DFT results

* 4H-SiC (space group P6$_3$mc), magnesium-scandium pair (Mg$_{Si}$–Sc$_{Si}$), 4H polytype, charge +1, spin 2, on the hexagonal site of Si and the quasi-cubic site of Si, about Cs symmetry, nucleus: C with 2 Si at 1.82 Å, 1 Mg at 2.09 Å and 1 Sc at 2.16 Å, 3.3 Å from the atom with the most spin: DD-PBE0 on HSE06 geometries (remark: the ground state is unsure) isotropic ¹³C hyperfine coupling constant 6.85 MHz, b(¹³C) (where A∥ = a + 2b) 11.4 MHz, Voronoi spin population of the atom 0.535 electrons
* C (space group Fd$\bar{3}$m), germanium-vacancy pair (Ge$_{C}$–V$_{C}$), charge -1, spin 1/2, about C2h symmetry, nucleus: C with 4 C at 1.52 to 1.55 Å, 2.44 Å from the atom with the most spin, mean of 4 alike: DD-PBE0 on HSE06 geometries isotropic ¹³C hyperfine coupling constant 8.74 MHz, b(¹³C) (where A∥ = a + 2b) 1.95 MHz, Voronoi spin population of the atom 0.013 electrons